First-principles data

Within r2SCAN, PdCuSn in No. 139 is found to have a formation energy of -0.2 eV per atom.
Within PBEsol, Sr$_2$Ni$_4$GaGe in No. 11 is found to have a formation energy of -0.4 eV per atom.
InAl3As2Sb2 in Cm was studied in HSE06, where its formation energy equals -0.4 eV per atom.
ordered Zn$_{0.5}$Hg$_{0.5}$Se in No. 8 was studied in r²SCAN+SOC, where its formation energy equals -0.5 eV per atom.
Within WC, Ba$_2$H$_2$Br$_3$Cl in No. 6 (remark: doubtful: it includes the strain energy of another functional's geometry) is found to have a formation energy of -1.8 eV per atom.
SrGa$_2$Al in No. 62 was studied in r²SCAN+SOC (remark: doubtful: it includes the strain energy of another functional's geometry), where its formation energy equals -0.5 eV per atom.
ordered Cu$_2$Si$_{0.5}$Ge$_{0.5}$ in No. 74 was studied in BLYP (remark: doubtful: it includes the strain energy of another functional's geometry), where its formation energy equals 0.2 eV per atom.
Within SevenNet-0 (machine-learned potential), LaRhPdSbAs in No. 129 is found to have a formation energy of -1.0 eV per atom.
Ni3In4 in C2/m was studied in r²SCAN+rVV10 (remark: doubtful: it includes the strain energy of another functional's geometry), where its formation energy equals -0.1 eV per atom.
Within r²SCAN+D3(BJ)-ATM, CdTiTeO$_6$ in No. 149 is found to have a formation energy of -1.9 eV per atom.
Within TM, LaSc$_2$Rh$_9$ in No. 12 (remark: doubtful: it includes the strain energy of another functional's geometry) is found to have a formation energy of -0.5 eV per atom.
Within PET-OMAD-S (machine-learned potential), TaMo2 in Fd-3m is found to have a formation energy of 0.0 eV per atom.
Ba$_5$Mg in No. 12 was studied in mBEEF (remark: doubtful: it includes the strain energy of another functional's geometry), where its formation energy equals 0.0 eV per atom.
Within BEEF-vdW, LiBaInCl$_6$ in No. 149 (remark: doubtful: it includes the strain energy of another functional's geometry) is found to have a formation energy of -1.9 eV per atom.
Within LDA, Nb$_2$WS$_6$ in No. 12 (remark: doubtful: it includes the strain energy of another functional's geometry) is found to have a formation energy of -1.1 eV per atom.
Within r2SCAN, CaAg2SnS4 in I-42m is found to have a formation energy of -0.8 eV per atom.
Within PET-OMat-S (machine-learned potential), FeIr$_2$Pt in No. 119 is found to have a formation energy of -0.1 eV per atom.
Within r2SCAN, CdHgZn6Se8 in Cm is found to have a formation energy of -0.7 eV per atom.
Within rev-vdW-DF2, ZrTiNb2I12 in C2/m (remark: doubtful) is found to have a formation energy of -1.0 eV per atom.
Rh$_2$CoSb in No. 139 was studied in PET-OMat-S (machine-learned potential), where its formation energy equals -0.2 eV per atom.
Within BEEF-vdW, K$_2$NaZnF$_6$ in No. 225 (remark: doubtful: it includes the strain energy of another functional's geometry) is found to have a formation energy of -2.5 eV per atom.
BPSe$_4$ in No. 82 was studied in TM, where its formation energy equals -0.1 eV per atom.
BaGeTe3 in P-1 was studied in r2SCAN (remark: doubtful: it relaxed to a cell whose proportions differ from the given one's by over 8%), where its formation energy equals -0.8 eV per atom.
Within LAK, ordered MgGa$_{0.5}$In$_{1.5}$O$_4$ in No. 160 (remark: doubtful: it includes the strain energy of another functional's geometry) is found to have a formation energy of -2.3 eV per atom.